formula & case & theory & remark & shortest Ga–C bond [Å] & maximum Ga–C bond length [Å] & gallium–nitrogen bond distance to the surface [Å] & vertical offset Δz from the highest non-H atom of the pre-adsorption surface [Å] \\
\hline
clean c-TaN(100) with a distorted structure & Ga atom (bonded to 3 C, and to N of the surface) of intact adsorbed GaMe3, adsorbed at a surface density of 0.65 × 10¹⁴ per cm² & r2SCAN+rVV10 & the thin slab distorts; the surface is metastable, as it has a lower form & 1.98 & 2.04 & 2.03 & 1.5 \\